Zn2HfGeO6 in R3 by PBE0 (remark: doubtful: it includes the strain energy of another functional's geometry) => energy of mixing from ZnHfO3 and ZnGeO3 in the R3c structure -5.953 meV/atom